| Compound | System | Method | Remark | lg of the uptake rate on surface-oxidised TiN relative to that on SiO2, at 250 °C | lg of the uptake rate on surface-oxidised TiN relative to that on SiO2, at 400 °C | lg of the uptake rate on surface-oxidised TiN relative to that on SiO2, at 550 °C |
|---|---|---|---|---|---|---|
| TiN(111) bearing a full monolayer of O on the next N sites, one third of them capped with H, vs. amorphous SiO2 at 4.1 OH/nm² | initial uptake of MoCl5 after the inhibitor butylphosphonic acid (100 Pa; a layer with a one-molecule gap in each cell wherever it stays), precursor pressure of 10 Pa | transition-state theory on optB88-vdW//r²SCAN+rVV10 (no better than guessing on published processes) | r2SCAN+rVV10 missed its lab check on sticking probabilities; first steps on ideal surfaces, not a film's selectivity; one patch of a glass that a learned potential made; the slab has a lower form; this approach missed its lab check on selectivity; uptake on oxidised TiN is rough | 0.0 | 0.0 | 0.0 |